DFT results

compound & case & method & remark & reactant adsorption energy (negative if bound) [eV] & overall reaction energy ΔE (isolated reactants → isolated products) [eV] & reaction energy from separated reactants to separated products at the most favorable site found [eV] & relative energy of the adsorbed product state before desorption (separated reactants = 0) [eV] & gaseous product desorption energy [eV] \\
\hline
OH-terminated α-cristobalite SiO2(101) with 4.9 OH nm⁻² as single silanols & reaction La-O-H* + AlMe3 → La-O-AlMe2* + CH4 (next cycle's ligand exchange; following O-H* + LaCp3 → O-La(C5H5)2* + CpH and then O-La(C5H5)2* + H2O → O-La(C5H5)(OH)* + CpH and then O-La(C5H5)(OH)* + H2O → O-La(OH)2* + CpH; the grafted La is bonded to two O and two OH of the surface), lateral cell size 1.63 nm² & HSE06-D3(BJ)//r2SCAN+rVV10 & not checked against measurements; the starting surface has a lower form & -1.98 & -1.86 & -2.05 & -1.99 & 0.13 \\